Calculated properties

At the DFT (r2SCAN) level, Li2SnTeO6 in R3, no. 146 shows a D_calc of 5.73 g/cc, a signed distance to the hull of all other phases (positive above) of 17 meV atom⁻¹ and a cohesive energy (E_coh) of 4.30 eV/atom.